B6N3SbP2 (space group P31m) by PET-OMAD-S (machine-learned potential) => average volume per atom 9.6 Å³/atom